Computed values

CaSnCl6 (P312); DFT-PBEsol; average volume per atom 25.9 Å^3/atom
SnGaPt₂Mg₄ (No. 187), +1% uniaxial deformation along [1-100]; DFT (r2SCAN); average volume per atom 18.7 Å^3/atom
In₂AgSc (No. 225); DFT (LDA); average volume per atom 19.7 Å^3/atom
Pt₄Pd (No. 12), at a pressure of 4 GPa; OFR2; average volume per atom 14.8 Å^3/atom
YAgMo2O8 (P-3m1); DFT-PBEsol; average volume per atom 16.5 Å^3/atom
In₂Zn₂MgSr (No. 164); hybrid DFT (HSE06); average volume per atom 24.3 Å^3/atom
Al₄Cu₃Rh (No. 123); MACE-MPA-0 (machine-learned potential); average volume per atom 13.2 Å^3/atom
PbPdF₆ (No. 166); DFT (r2SCAN); average volume per atom 13.3 Å^3/atom
Al₃In₄As₆Sb (No. 160); PET-OMAD-S (machine-learned potential); average volume per atom 26.7 Å^3/atom
IrNTe (P21/c); DFT (r2SCAN); average volume per atom 15.6 Å^3/atom
ordered Ga₀.₂₅Al₀.₇₅Sb (No. 215); DFT-PBEsol; average volume per atom 29.2 Å^3/atom
lead disulfide (PbS₂) (No. 186); r²SCAN+rVV10; average volume per atom 24.3 Å^3/atom